DFT results

Ni2MnS3 (#194) (gap: G0W0, wavelength: 193, period: 100, width: 30, height: 150) was studied in r²SCAN with the gap of VASP's G0W0@r²SCAN, with independent particles, where its film's refractive index n at 193 nm equals 2.43 and its film's extinction coefficient k at 193 nm equals 1.50.
Within r²SCAN with the gap of HSE06, with independent particles, LaGd4Y3O8Te2F4 (#99) (gap: HSE06, wavelength: 193, period: 100, width: 30, height: 150) is found to have a film's refractive index n at 193 nm of 2.19 and a film's extinction coefficient k at 193 nm of 1.17.